{"compound": "SrAlAs", "space_group": "Pnma, orthorhombic", "method": "r²SCAN+rVV10", "resistivity times mean free path along worst axis [×10⁻¹⁶ Ω m²]": 327}
{"compound": "CaHf8S16", "space_group": "P-3m1, trigonal", "method": "r²SCAN+rVV10", "mean Bader basin volume (Ca) [Å³]": 13.8, "mean Bader basin volume (Hf) [Å³]": 12.2, "mean Bader basin volume (S) [Å³]": 28.6}
{"compound": "Sc4AuC2As", "space_group": "P-6m2, hexagonal", "method": "r2SCAN meta-GGA", "density [g/cm³]": 5.96}
{"compound": "Sr3LaNi2O8", "space_group": "Amm2", "method": "r²SCAN+U", "mean Bader basin volume (Sr) [Å³]": 15.7, "mean Bader basin volume (La) [Å³]": 18.1, "mean Bader basin volume (Ni) [Å³]": 7.0, "mean Bader basin volume (O) [Å³]": 12.6}
{"compound": "Ba3Rh3Sn", "space_group": "Cmcm, orthorhombic", "method": "r2SCAN meta-GGA", "elastic constant (C11) [GPa]": 97.8, "elastic constant (C12) [GPa]": 38.1, "elastic constant (C13) [GPa]": 37.8, "elastic constant (C22) [GPa]": 61.0, "elastic constant (C23) [GPa]": 34.8, "elastic constant (C33) [GPa]": 76.2}
{"compound": "HfPd2Bi", "space_group": "P4/mmm, tetragonal", "method": "r2SCAN meta-GGA", "plasma frequency [eV]": 5.11, "rms Fermi velocity [×10⁵ m/s]": 7.51, "resistivity times mean free path [×10⁻¹⁶ Ω m²]": 15.7, "lowest plasma frequency [eV]": 3.65, "highest plasma frequency [eV]": 5.70, "resistivity times mean free path along best axis [×10⁻¹⁶ Ω m²]": 13.7}
{"compound": "NaBiMgSe3", "space_group": "P2_1/m, monoclinic", "method": "r²SCAN+rVV10", "electrons per atom (filled shells, Bi 6s)": 2.0, "band centre from the valence band top (filled shells, Bi 6s) [eV]": -10.06, "electrons per atom (filled shells, Bi 6p)": 2.3, "electrons per atom (filled shells, Se 4p)": 5.0, "band centre from the valence band top (filled shells, Se 4p) [eV]": -2.00}
{"compound": "FeCo8", "space_group": "I4/mmm", "method": "r2SCAN meta-GGA", "field gradient Vzz (Fe) [×10²¹ V/m²]": 0.18, "field gradient's asymmetry (Fe)": 0.00}
{"compound": "Li4B9S9", "space_group": "P-1, triclinic", "method": "r2SCAN meta-GGA", "electrons per atom (filled shells, B 2p)": 2.3, "electrons per atom (filled shells, S 3p)": 4.5, "band centre from the valence band top (filled shells, S 3p) [eV]": -2.60}
{"compound": "RhGa3", "space_group": "Cmcm, orthorhombic", "method": "r2SCAN meta-GGA", "mean Bader charge (Rh) [e]": -0.92, "mean Bader charge (Ga) [e]": 0.31}
{"compound": "Hf4SnGeN2", "space_group": "P-6m2, hexagonal", "method": "r2SCAN meta-GGA", "interband ε2 (0.5 eV)": 57, "interband ε2 (0.75 eV)": 38, "interband ε2 (1 eV)": 31, "interband ε2 (1.25 eV)": 29, "interband ε2 (1.5 eV)": 19, "interband ε2 (2 eV)": 16}
{"compound": "RbBiBeS3", "space_group": "P2_1/m, monoclinic", "method": "r²SCAN+rVV10 shifted to the HSE06 gap", "refractive index at 589 nm (at 17° from a)": 2.33, "refractive index at 589 nm (along b)": 2.65, "refractive index at 589 nm (at 33° from c)": 2.69}
{"compound": "Cu2HfSe3", "space_group": "P2_1/m, monoclinic", "method": "r²SCAN+rVV10", "electron mass within layers [m_e]": 0.42, "electron density of states mass [m_e]": 1.6, "effective density of conduction states at 300 K [per cm³]": 5.2e+19, "distance to the next conduction band [eV]": 0.11, "hole mass [m_e]": 0.90, "hole mass within layers [m_e]": 0.60}
{"compound": "PrNiC2", "space_group": "Amm2, orthorhombic", "method": "r2SCAN meta-GGA", "colour CIELAB (L*)": 67, "colour CIELAB (a*)": 2, "colour CIELAB (b*)": 0.00, "colour CIELAB (C*)": 2}
{"compound": "CaPd12Sn3", "space_group": "P4/mmm, tetragonal", "method": "r2SCAN meta-GGA", "interband ε2 (3 eV)": 12, "interband ε2 (5 eV)": 6.0}
{"compound": "BaZn2Ga2", "space_group": "I4/mmm", "method": "r2SCAN meta-GGA", "interband ε2 (3 eV)": 14, "interband ε2 (5 eV)": 5.5}
{"compound": "PdAu6Sn", "space_group": "Amm2, orthorhombic", "method": "r2SCAN meta-GGA", "permittivity at 633 nm (ε1)": -12, "permittivity at 633 nm (ε2)": 15}
{"compound": "TmPtP", "space_group": "P-6m2", "method": "r2SCAN meta-GGA", "plasma frequency [eV]": 4.49, "rms Fermi velocity [×10⁵ m/s]": 6.51, "resistivity times mean free path [×10⁻¹⁶ Ω m²]": 17.0, "lowest plasma frequency [eV]": 4.42, "highest plasma frequency [eV]": 4.61, "resistivity times mean free path along best axis [×10⁻¹⁶ Ω m²]": 14.6}
{"compound": "CaSeO3", "space_group": "Pnma, orthorhombic", "method": "HSE06 hybrid DFT", "theoretical band gap [eV]": 5.65}
{"compound": "NASICON-type NaHf2(AsO4)3", "method": "r2SCAN meta-GGA", "mean Bader charge (Na) [e]": 0.91, "mean Bader charge (Hf) [e]": 2.83, "mean Bader charge (As) [e]": 2.94, "mean Bader charge (O) [e]": -1.28}
{"compound": "La3Pd2In9", "space_group": "Immm", "method": "r2SCAN meta-GGA", "elastic constant (C44) [GPa]": 41.9, "elastic constant (C55) [GPa]": 47.6, "elastic constant (C66) [GPa]": 26.4}
{"compound": "C17H11N3", "space_group": "P-1, triclinic", "method": "r²SCAN+rVV10", "electrons per atom (filled shells, C 2p)": 2.7, "band centre from the valence band top (filled shells, C 2p) [eV]": -4.93, "electrons per atom (filled shells, H 1s)": 0.7, "band centre from the valence band top (filled shells, H 1s) [eV]": -5.87, "electrons per atom (filled shells, N 2p)": 3.5, "band centre from the valence band top (filled shells, N 2p) [eV]": -3.55}
{"compound": "Rh2Pt5Cu2", "space_group": "C2/m, monoclinic", "method": "r2SCAN meta-GGA", "plasma frequency [eV]": 3.39, "rms Fermi velocity [×10⁵ m/s]": 2.31, "resistivity times mean free path [×10⁻¹⁶ Ω m²]": 11.3, "lowest plasma frequency [eV]": 2.81, "highest plasma frequency [eV]": 3.77, "resistivity times mean free path along best axis [×10⁻¹⁶ Ω m²]": 9.40}
{"compound": "K3Na2InBr6", "space_group": "C2/m, monoclinic", "method": "r²SCAN+rVV10", "volume [Å³ per atom]": 32.0}